DFT results

Formula	Space group	System	lab value	Method	Remark	Result
In2NiCu	P4/mmm	with the lattice vectors of Mg2NiCu	-	rMS-RPBEl	-	density of states within about 0.2 eV of the Fermi level 0.238 states/eV per atom; mean Fermi velocity 10.36 10⁵ m/s
SbRh3	Pm-3m	-	-	HSE06 hybrid DFT	-	formation energy -0.48 eV per atom
Bi4O7	P-1	-1.5% isotropic strain within the (100) plane	-	r2SCAN meta-GGA	-	energy relative to the unstrained cell 3.951 meV/atom; mean in-plane stress, positive in tension -2.774 GPa
Be3Zn2SeTe4	R3m	uniaxial strain ∥ [11-20]: -2.25%	-	r2SCANh	-	calculated band gap 2.15 eV
LaAuInGe2	I-4m2	-	-	DFT (PBEsol)	without LO-TO splitting	highest zone-center phonon frequency 206 cm⁻¹
PbSi4C5	Imm2	-	-	DFT-LDA	doubtful: it includes the strain energy of another functional's geometry	formation energy 0.16 eV per atom
ScIrGa2	Cmcm	at 3 GPa	-	DFT (PBEsol)	-	lowest optical phonon at the zone centre (negative if imaginary) 61.95 cm⁻¹
Ba2Sr2CuPdO4Se2	I-4m2	-	-	LAK	-	density of states within about 0.4 eV of the Fermi level 0.333 states/eV per atom
Sc4Pt4BiSb3	P-43m	-	-	HSE06 hybrid DFT	-	calculated band gap 0.82 eV
Fe2Co	I4/mmm	at 4 GPa	-	AM05	-	volume 10.8 Å³ per atom
Ta2PtCu3	R-3m	-	-	EAM (force field)	-	volume 14.0 Å³ per atom
Ba4Hf3PbO12	P4/mmm	-	-	mBJ	-	calculated smallest direct gap 2.419 eV
Ti2HfBi	P4/mmm	with the lattice vectors of Ti2TaBi	-	r2SCAN meta-GGA	-	mean distance to the nearest neighbour 2.908 Å; mean distance from the Hf site to its 10 nearest neighbours 2.951 Å
Rb3Cl2Br	P-3m1	-	-	HSE06 hybrid DFT	-	density 2.916 g/cm³; mean distance to the nearest neighbour 3.364 Å; lattice constant a 4.780 Å; lattice constant c 11.72 Å; mean distance from the Rb site to its 6 nearest neighbours 3.382 Å
C16 Al2Cu	-	-	formation enthalpy -9.75 kcal/mol, or -0.141 eV/atom (298 K)	r2SCAN+rVV10	doubtful: it includes the strain energy of another functional's geometry	formation energy -0.16 eV per atom
HfHgSe2	P3m1	-	-	M06-2X	-	calculated band gap 2.43 eV